Crystal & System & Functional & Remark & Thermodynamic transition level ε(+1/0) relative to the valence band maximum of amorphous Y$_2$O$_3$ [eV] \\
\hline
interstitial H near the interface of amorphous Y2O3 on amorphous SiO2 & 3.9 Å into the amorphous SiO2 from interface 1, bonded to 1 O at charge +1, bonded to 1 Si at charge -1 & TASK & one site in one model; a metastable level in HSE06; the same calculation in HSE06 missed its lab check & 2.87 \\